{"compound": "V2IrC", "space_group": "P63/mmc", "method": "DFT (r2SCAN)", "ε2 at 0.5 eV excluding the intraband (Drude) term": 65, "ε2 at 0.75 eV excluding the intraband (Drude) term": 45, "ε2 at 1 eV excluding the intraband (Drude) term": 47, "ε2 at 1.25 eV excluding the intraband (Drude) term": 49, "ε2 at 1.5 eV excluding the intraband (Drude) term": 40, "ε2 at 2 eV excluding the intraband (Drude) term": 47}
{"compound": "Nb₃PtN", "space_group": "Cmcm", "method": "DFT (r2SCAN)", "ε2 at 0.5 eV excluding the intraband (Drude) term": 96, "ε2 at 0.75 eV excluding the intraband (Drude) term": 56, "ε2 at 1 eV excluding the intraband (Drude) term": 47, "ε2 at 1.25 eV excluding the intraband (Drude) term": 43, "ε2 at 1.5 eV excluding the intraband (Drude) term": 34, "ε2 at 2 eV excluding the intraband (Drude) term": 30}